First-principles data

ordered Mg$_{0.5}$Hg$_{0.5}$Se$_{0.5}$Te$_{0.5}$ [R3m] was studied in r2SCAN, where its density equals 5.783 g/cm³, its mean distance to the nearest neighbour equals 2.692 Å, its lattice constant a equals 4.449 Å, its lattice constant c equals 21.68 Å and its mean distance from the Hg site to its 4 nearest neighbours equals 2.767 Å.

Hf$_2$Nb$_5$ [R$\bar{3}$m] was studied in r2SCAN, where its density equals 10.22 g/cm³, its mean distance to the nearest neighbour equals 2.883 Å, its lattice constant a equals 4.737 Å, its lattice constant c equals 20.60 Å and its mean distance from the Hf site to its 8 nearest neighbours equals 2.930 Å.

trichromium silicide [Fm$\bar{3}$m] (-1.6% uniaxial strain along [001]) was studied in r2SCAN (remark: doubtful), where its density equals 6.389 g/cm³, its mean distance to the nearest neighbour equals 2.496 Å, its shortest distance from Si to its first shell of neighbours equals 2.496 Å, its longest distance from Si to its first shell of neighbours equals 2.496 Å and its mean transverse strain equals 0.418 %. In experiments on unstrained Cr3Si (A15, Pm-3n), the density is 6.5 g/cm³.

zinc sulfide [P4$_2$/mnm] was studied in r2SCAN, where its density equals 3.934 g/cm³, its mean distance to the nearest neighbour equals 2.306 Å, its lattice constant a equals 6.550 Å, its lattice constant c equals 3.835 Å and its mean distance from the S site to its 4 nearest neighbours equals 2.338 Å. Experimentally, ZnS (phase not stated) has a density of 4.087 g/cm³ (298 K).

ordered InAs$_{0.5}$P$_{0.5}$ [Cm] was studied in r2SCAN, where its density equals 5.142 g/cm³, its mean distance to the nearest neighbour equals 2.582 Å, its lattice constant a equals 15.73 Å, its lattice constant b equals 4.241 Å, its lattice constant c equals 7.340 Å and its β of the conventional cell equals 117.8 °.

ordered In$_{0.375}$Ga$_{0.375}$Al$_{0.25}$P [R3m] was studied in r2SCAN, where its density equals 3.975 g/cm³, its mean distance to the nearest neighbour equals 2.401 Å, its lattice constant a equals 3.977 Å, its lattice constant c equals 78.26 Å and its mean distance from the P site to its 4 nearest neighbours equals 2.440 Å.

Sn$_2$InN [R$\bar{3}$m] was studied in r2SCAN, where its density equals 7.301 g/cm³, its mean distance to the nearest neighbour equals 2.625 Å, its lattice constant a equals 3.279 Å, its lattice constant c equals 26.84 Å and its mean distance from the Sn site to its 3 nearest neighbours equals 2.407 Å.

Within r2SCAN, Y$_4$ZrTa$_3$As$_4$ [C2/m] is found to have a density of 8.555 g/cm³, a mean distance to the nearest neighbour of 2.843 Å, a lattice constant a of 5.682 Å, a lattice constant b of 15.51 Å, a lattice constant c of 5.680 Å and a β of the conventional cell of 91.38 °.

TiZn5 [Cmmm] was studied in r2SCAN, where its density equals 7.185 g/cm³, its mean distance to the nearest neighbour equals 2.638 Å, its lattice constant a equals 3.905 Å, its lattice constant b equals 11.13 Å, its lattice constant c equals 3.985 Å and its mean distance from the Ti site to its 12 nearest neighbours equals 2.748 Å.

PtCu$_2$Al [I$\bar{4}$m2] was studied in PBEsol, where its density equals 11.27 g/cm³, its mean distance to the nearest neighbour equals 2.622 Å, its lattice constant a equals 3.742 Å, its lattice constant c equals 7.345 Å and its mean distance from the Cu site to its 12 nearest neighbours equals 2.630 Å.

Within r2SCAN, ordered Al$_{1.25}$Ga$_{0.75}$O$_3$ [P1] is found to have a density of 5.125 g/cm³, a mean distance to the nearest neighbour of 1.879 Å, a lattice constant a of 4.866 Å, a lattice constant b of 4.997 Å, a lattice constant c of 7.144 Å and a mean distance from Ga to its 6 nearest neighbours of 2.009 Å.

SnS2 [Pnnm] was studied in HSE06, where its density equals 3.808 g/cm³, its mean distance to the nearest neighbour equals 2.344 Å, its lattice constant a equals 5.312 Å, its lattice constant b equals 6.982 Å, its lattice constant c equals 4.299 Å and its mean distance from the Sn site to its 6 nearest neighbours equals 2.930 Å. As measured, SnS2 (berndtite, P-3m1) has a density of 4.5 g/cm³ (synthetic).

Within r2SCAN, HfV$_3$C$_2$N$_2$ [P3m1] is found to have a density of 8.025 g/cm³, a mean distance to the nearest neighbour of 2.119 Å, a lattice constant a of 2.971 Å, a lattice constant c of 10.38 Å and a mean distance from the V site to its 6 nearest neighbours of 2.113 Å.

titanium disulfide [R$\bar{3}$m] was studied in r²SCAN+D3(BJ), where its density equals 3.147 g/cm³, its mean distance to the nearest neighbour equals 2.416 Å, its lattice constant a equals 3.404 Å, its lattice constant c equals 17.67 Å and its mean distance from the Ti site to its 6 nearest neighbours equals 2.416 Å. In experiments on TiS2 (P-3m1), the density is 3.22 g/cm³ (293 K).

Within r2SCAN, Al$_4$AsSe$_3$ [I4/mmm] is found to have a density of 4.476 g/cm³, a mean distance to the nearest neighbour of 2.655 Å, a lattice constant a of 5.372 Å, a lattice constant c of 10.79 Å and a mean distance from the Se site to its 6 nearest neighbours of 2.701 Å.

Within r2SCAN, ordered Ca$_3$Mg$_{1.5}$Cd$_{0.5}$Al [I4mm] is found to have a density of 2.320 g/cm³, a mean distance to the nearest neighbour of 3.302 Å, a lattice constant a of 5.386 Å, a lattice constant c of 23.67 Å, a mean distance from Mg to its 14 nearest neighbours of 3.598 Å and a mean distance from Cd to its 14 nearest neighbours of 3.570 Å.

Within r2SCAN, HfRuCoGa [F$\bar{4}$3m] is found to have a density of 11.89 g/cm³, a mean distance to the nearest neighbour of 2.646 Å, a lattice constant a of 6.110 Å and a mean distance from the Ru site to its 8 nearest neighbours of 2.646 Å.

Within r2SCAN, Mg$_2$NbCu$_3$ [P4/mmm] is found to have a density of 6.139 g/cm³, a mean distance to the nearest neighbour of 2.704 Å, a lattice constant a of 2.915 Å, a lattice constant c of 10.57 Å and a mean distance from the Cu site to its 12 nearest neighbours of 2.780 Å.

Nb6CN2 [P-31m] was studied in r2SCAN, where its density equals 8.071 g/cm³, its mean distance to the nearest neighbour equals 2.170 Å, its lattice constant a equals 5.341 Å, its lattice constant c equals 4.975 Å and its mean distance from the Nb site to its 3 nearest neighbours equals 2.172 Å.

MoRuHg [I4mm] was studied in r2SCAN, where its density equals 13.17 g/cm³, its mean distance to the nearest neighbour equals 2.675 Å, its lattice constant a equals 2.947 Å, its lattice constant c equals 11.55 Å and its mean distance from the Hg site to its 10 nearest neighbours equals 2.975 Å.

Within r2SCAN, In$_4$Al$_2$PN$_5$ [P3m1] is found to have a density of 5.599 g/cm³, a mean distance to the nearest neighbour of 2.088 Å, a lattice constant a of 3.457 Å, a lattice constant c of 17.60 Å and a mean distance from the N site to its 4 nearest neighbours of 2.106 Å.

Within r2SCAN, TiWAl [Cmcm] is found to have a density of 9.152 g/cm³, a mean distance to the nearest neighbour of 2.704 Å, a lattice constant a of 3.408 Å, a lattice constant b of 13.01 Å, a lattice constant c of 4.234 Å and a mean distance from the Ti site to its 8 nearest neighbours of 2.754 Å.

magnesium silicon nitride [R$\bar{3}$m] was studied in HSE06, where its density equals 2.537 g/cm³, its mean distance to the nearest neighbour equals 1.746 Å, its lattice constant a equals 3.361 Å, its lattice constant c equals 16.14 Å and its mean distance from the Si site to its 2 nearest neighbours equals 1.583 Å. As measured, MgSiN2 (Pna21) has a density of 3.12 g/cm³ (X-ray density, X-ray powder diffraction).

GaAlTeSSe [P1] was studied in r2SCAN, where its density equals 4.187 g/cm³, its mean distance to the nearest neighbour equals 2.362 Å, its lattice constant a equals 6.791 Å, its lattice constant b equals 6.922 Å, its lattice constant c equals 6.999 Å and its mean distance from S to its 2 nearest neighbours equals 2.257 Å.

Within HSE06, cadmium selenide [I4/m] is found to have a density of 4.601 g/cm³, a mean distance to the nearest neighbour of 2.607 Å, a lattice constant a of 11.23 Å, a lattice constant c of 4.380 Å and a mean distance from the Se site to its 4 nearest neighbours of 2.673 Å. In the lab, CdSe (P63mc) shows a density of 5.74 g/cm³ (300 K).

LaIn$_2$NC$_2$ [P$\bar{3}$m1] was studied in PBEsol, where its density equals 7.567 g/cm³, its mean distance to the nearest neighbour equals 2.421 Å, its lattice constant a equals 3.574 Å, its lattice constant c equals 8.065 Å and its mean distance from the In site to its 6 nearest neighbours equals 2.415 Å.

Within r2SCAN, PdCuGa$_2$ [Fm$\bar{3}$m] is found to have a density of 9.172 g/cm³, a mean distance to the nearest neighbour of 2.630 Å, a lattice constant a of 6.074 Å and a mean distance from the Ga site to its 8 nearest neighbours of 2.630 Å.

MgZn$_2$Se$_3$ [P3m1] was studied in PBEsol, where its density equals 4.591 g/cm³, its mean distance to the nearest neighbour equals 2.460 Å, its lattice constant a equals 4.050 Å, its lattice constant c equals 9.982 Å and its mean distance from the Se site to its 4 nearest neighbours equals 2.486 Å.

VNbP$_2$ [P$\bar{3}$m1] was studied in r2SCAN, where its density equals 5.817 g/cm³, its mean distance to the nearest neighbour equals 2.437 Å, its lattice constant a equals 3.256 Å, its lattice constant c equals 6.398 Å and its mean distance from the Nb site to its 6 nearest neighbours equals 2.535 Å.

ordered Ta$_3$Al$_{0.5}$Ga$_{0.5}$ [Pm$\bar{3}$] was studied in r2SCAN, where its density equals 14.22 g/cm³, its mean distance to the nearest neighbour equals 2.655 Å, its lattice constant a equals 5.169 Å and its mean distance from the Ga site to its 12 nearest neighbours equals 2.891 Å.

Ba2Sc2P2N [I4/mmm] was studied in PBEsol, where its density equals 4.057 g/cm³, its mean distance to the nearest neighbour equals 2.543 Å, its lattice constant a equals 4.289 Å and its mean distance from the N site to its 4 nearest neighbours equals 2.144 Å.

RbAlBr$_5$Cl [P1] was studied in r2SCAN, where its density equals 2.975 g/cm³, its mean distance to the nearest neighbour equals 2.445 Å, its lattice constant a equals 6.192 Å, its lattice constant b equals 6.856 Å, its lattice constant c equals 7.421 Å and its mean distance from Br to its nearest neighbour equals 2.356 Å.